At the PBE+D3 level, zinc-blende GaSb shows a volume of 29.6 Å³/atom.